First-principles data

We ran r2SCAN molecular dynamics on one impact of a neutral 15 eV Ar atom on initially clean buckled-dimer Si(100)-p(2×2) with 13.5 F atoms added per nm² (θ$_i$ = 0°, aim point 0.1 Å off the centre of the largest gap between the top atoms, impact parameters 1.44 Å to F (0.5 Å below the top) and 0.89 Å to Si (3.5 Å below the top), T = 0 K, at the instant of maximum force on the projectile) (remark: one trajectory, not a mean) and found that its force experienced by the projectile is 9.7 eV/Å, its instantaneous distance of the projectile from the nearest silicon atom is 2.07 Å, its height of the topmost host atom minus that of the projectile is 1.57 Å and its instantaneous projectile kinetic energy is 2.56 eV.